[r²SCAN+rVV10//rev-vdW-DF2] chemisorbed atomic N on an Ru(0001) surface carrying 1.9 × 10¹⁴ cyclohexa-1,3-diene molecules per cm², 1.59 nm² cell, chd: 1,3-cyclohexadiene (remark: the same calculation in rev-vdW-DF2 missed its lab check on clean surfaces; the clean surface's cell may differ in width): shift in adsorption energy vs. the clean surface (positive if weaker) = 0.19 eV